First-principles data

disordered RuO2 layer on Ru(0001), with 3.8 OH per nm² (a model of ruthenium's native oxide), inhibitor layer of aniline (bound by aniline + OH* → C6H6N* + H2O), 1.57 nm² cell by RPBE//r2SCAN+rVV10 (remark: r2SCAN+rVV10 missed its lab check on layers' densities and losses; its electronic state is in doubt; one patch of a glass that a learned potential made; sensitive to the site) → saturation coverage (until sites run out or further molecules gain over 0.6 eV less than the first) 2.5 molecules per nm²
a-Al2O3 with a surface OH coverage of 7.2 per nm², inhibitor layer of pentanenitrile (bound by BuCN + H* → C5H10N*), simulation cell cross-section 1.11 nm² by r2SCAN+rVV10 (remark: this method missed its lab check on layers' densities and losses; one patch of a glass that a learned potential made; sensitive to the site; the slab has a lower form; this layer may not form) → saturation coverage (until sites run out or further molecules gain over 0.5 eV less than the first) 4.5 molecules per nm²
bare (110) face of molybdenum, inhibitor layer of acetylacetone (enol) (bound by Hacac → C5H7O2* + ½ H2), simulation cell cross-section 1.54 nm² by RPBE//r2SCAN+rVV10 (remark: r2SCAN+rVV10 missed its lab check on layers' densities and losses; this form may be reached only by further steps) → saturation coverage (until sites run out or further molecules gain over 2.0 eV less than the first) 2.6 molecules per nm²
bare TiN(100), inhibitor layer of imidazole (bound by imidazole → C3H3N2* + ½ H2), 1.78 nm² cell by optB88-vdW//r2SCAN+rVV10 (remark: r2SCAN+rVV10 missed its lab check on layers' densities and losses) → saturation coverage (until sites run out or further molecules gain over 0.6 eV less than the first) 3.9 molecules per nm²
a-TiO2 with a surface OH coverage of 4.1 per nm², inhibitor layer of butanethiol (bound by BuSH + OH* → C4H9S* + H2O), simulation cell cross-section 1.46 nm² by optB88-vdW//r2SCAN+rVV10 (remark: r2SCAN+rVV10 missed its lab check on layers' densities and losses; one patch of a glass that a learned potential made; the full layer is unfavourable at 200 °C and 100 Pa) → saturation coverage (until sites run out or further molecules gain over 0.6 eV less than the first) 2.7 molecules per nm²
bare Ru(0001), inhibitor layer of pentanenitrile (bound by BuCN → C5H8N* + ½ H2), 1.57 nm² cell by optB88-vdW//r2SCAN+rVV10 (remark: r2SCAN+rVV10 missed its lab check on layers' densities and losses) → saturation coverage (until sites run out or further molecules gain over 1.4 eV less than the first) 2.5 molecules per nm²
bare (110) face of tungsten, inhibitor layer of 1-hexyne (bound by BuCCH → C6H9* + ½ H2), simulation cell cross-section 1.48 nm² by RPBE//r2SCAN+rVV10 (remark: r2SCAN+rVV10 missed its lab check on layers' densities and losses; the full layer's count is a toss-up) → saturation coverage (until sites run out or further molecules gain over 2.0 eV less than the first) 4.7 molecules per nm²
amorphous Si2N2O with 1.7 NH2, 3.4 OH and 3.4 NH per nm², inhibitor layer of butanethiol (bound by BuSH + NH2* → C4H9S* + NH3), 1.18 nm² cell by optB88-vdW//r2SCAN+rVV10 (remark: r2SCAN+rVV10 missed its lab check on layers' densities and losses; another form might fill its gaps; one patch of a glass that a learned potential made; the slab has a lower form; this layer may not form) → saturation coverage (until sites run out or further molecules gain over 0.6 eV less than the first) 1.7 molecules per nm²
dimerized Si(100)-(2×1) surface saturated with one Cl atom per dimer atom, inhibitor layer of aniline (bound by aniline + Cl* → C6H6N* + HCl), simulation cell cross-section 1.18 nm² by HSE06-D3(BJ)//r2SCAN+rVV10 (remark: r2SCAN+rVV10 missed its lab check on layers' densities and losses; this layer may not form) → saturation coverage (until sites run out or further molecules gain over 0.5 eV less than the first) 3.4 molecules per nm²
amorphous Si3N4 surface with 4.3 NH2 nm⁻² and 4.3 NH nm⁻², inhibitor layer of dichlorodimethylsilane (bound by SiMe2Cl2 + H* → SiC2H6Cl* + HCl), simulation cell cross-section 1.16 nm² by r2SCAN+rVV10 (remark: this method missed its lab check on layers' densities and losses; one patch of a glass that a learned potential made; the slab has a lower form) → saturation coverage (until sites run out or further molecules gain over 0.5 eV less than the first) 2.6 molecules per nm²
Cu2O(100) with a bridging OH density of 5.6 nm⁻², as a model of the native oxide on Cu, inhibitor layer of bis(dimethylamino)dimethylsilane (bound by SiMe2(NMe2)2 + H* → SiC4H12N* + C2H7N), simulation cell cross-section 1.43 nm² by r2SCAN+rVV10 (remark: this method missed its lab check on layers' densities and losses) → saturation coverage (until sites run out or further molecules gain over 0.5 eV less than the first) 1.4 molecules per nm²
methyl-functionalized amorphous SiO2 (model of SiOCH) with 2.8 Si-CH3/nm² and 1.4 OH/nm², inhibitor layer of tris(dimethylamino)(methyl)silane (bound by SiMe(NMe2)3 + H* → SiC5H15N2* + C2H7N), simulation cell cross-section 1.45 nm² by ωB97M-V//r2SCAN+rVV10 (remark: r2SCAN+rVV10 missed its lab check on layers' densities and losses; another form might fill its gaps; one patch of a glass that a learned potential made; the slab may have a lower form) → saturation coverage (until sites run out or further molecules gain over 0.5 eV less than the first) 0.7 molecules per nm²
w-CoO(0001) with a bridging OH density of 5.7 × 10¹⁴ cm⁻² (Co native oxide model), inhibitor layer of butanethiol (bound by BuSH + OH* → C4H9S* + H2O), simulation cell cross-section 1.40 nm² by rev-vdW-DF2//r2SCAN+rVV10 (remark: r2SCAN+rVV10 missed its lab check on layers' densities and losses; this method nearly closes the oxide's gap) → saturation coverage (until sites run out or further molecules gain over 1.0 eV less than the first) 5.7 molecules per nm²
bare (111) face of copper, inhibitor layer of ethanol (bound by EtOH → C2H5O* + ½ H2), simulation cell cross-section 1.48 nm² by RPBE//r2SCAN+rVV10 (remark: r2SCAN+rVV10 missed its lab check on layers' densities and losses) → saturation coverage (until sites run out or further molecules gain over 0.5 eV less than the first) 4.0 molecules per nm²
amorphous HfO2 with 6.7 OH per nm², inhibitor layer of trichloro(propyl)silane (bound by Si(nPr)Cl3 + H* → SiC3H7Cl2* + HCl), 1.19 nm² cell by HSE06-D3(BJ)//r2SCAN+rVV10 (remark: r2SCAN+rVV10 missed its lab check on layers' densities and losses; one patch of a glass that a learned potential made) → saturation coverage (until sites run out or further molecules gain over 0.8 eV less than the first) 2.5 molecules per nm²
a-Ta2O5 with a surface OH coverage of 4.7 per nm², inhibitor layer of aniline (bound by aniline + OH* → C6H6N* + H2O), simulation cell cross-section 1.27 nm² by r2SCAN+rVV10 (remark: this method missed its lab check on layers' densities and losses; one patch of a glass that a learned potential made; the full layer is unfavourable at 200 °C and 100 Pa; the slab has a lower form) → saturation coverage (until sites run out or further molecules gain over 0.5 eV less than the first) 3.9 molecules per nm²
bare (111) face of platinum, inhibitor layer of ethanol (bound by EtOH → C2H5O* + ½ H2), simulation cell cross-section 1.67 nm² by RPBE//r2SCAN+rVV10 (remark: r2SCAN+rVV10 missed its lab check on layers' densities and losses) → saturation coverage (until sites run out or further molecules gain over 0.5 eV less than the first) 3.6 molecules per nm²
bare C54-phase TiSi2(001), inhibitor layer of 3-hexyne (bound by hexyne → C6H9* + H*), simulation cell cross-section 1.57 nm² by RPBE//r2SCAN+rVV10 (remark: r2SCAN+rVV10 missed its lab check on layers' densities and losses; the slab has a lower form) → saturation coverage (until sites run out or further molecules gain over 1.9 eV less than the first) 2.6 molecules per nm²
amorphous InGaZnO4 with 6.9 OH per nm², inhibitor layer of aniline (bound by aniline + OH* → C6H6N* + H2O), 1.16 nm² cell by HSE06-D3(BJ)//r2SCAN+rVV10 (remark: r2SCAN+rVV10 missed its lab check on layers' densities and losses; one patch of a glass that a learned potential made; sensitive to the site; the slab has a lower form) → saturation coverage (until sites run out or further molecules gain over 0.7 eV less than the first) 4.3 molecules per nm²